Computed values

beta-silicon nitride, Au_Si, net spin 0 μB at charge -1 and 1 μB at charge -2, in a metastable form at charge -2 by r²SCAN (remark: the spin is unsure; such barriers missed their lab check, and real ones can be far lower) → classical barrier for hole capture at charge state -2 (configuration-coordinate diagram) 1.06 eV, Marcus activation energy for hole capture by the defect in charge state -2 0.90 eV